DFT results

When Cu3In2GaO6 (C2/m, monoclinic) is calculated with DFT (PBEsol), the mean separation ⟨d⟩ between gallium and its 6 closest neighbors is 2.010 Å and the mean separation ⟨d⟩ between indium and its 6 closest neighbors is 2.180 Å.